Computed values

Within r2SCAN ΔSCF on r2SCAN+rVV10 geometries, a C atom (bonded to H, 2 C and Sc; C-C 1.41 Å, C-Sc 2.49 Å; one of 10 alike) of intact adsorbed ScCp3 on α-cristobalite SiO2(101) surface with 4.9 single silanol groups per nm² (surface coverage 0.61 nm⁻²) (remark: its lab check passed, but had no case like this; partly dissociated, with a bond stretched by over 18%) is found to have a binding energy E_b of the carbon 1s level with respect to the vacuum level of the surface without adsorbates (calibrated to one measured line) of 289.32 eV.